DFT results

[DFT (r2SCAN)] Ba2HfIrO6 (R-3m): atomic volume = 14.1 A^3/atom
[DFT (r2SCAN)] Sr2Nb2O5 (P4/mmm): ρ = 5.69 g/cm³, energy above the lowest-energy combination of other phases = 58 meV per atom, atomisation energy per atom = 6.26 eV atom⁻¹, DOS at EF = 0.27 per eV per atom